Computed values

At the AM05 level, ordered Ba0.5Sr0.5Hf0.5Ti0.5O3 [Pmmm] (remark: doubtful: it includes the strain energy of another functional's geometry) shows an alloy formation enthalpy from the P4/mmm parent compounds BaSrTi2O6 and BaSrHf2O6 of 11.19 meV atom⁻¹.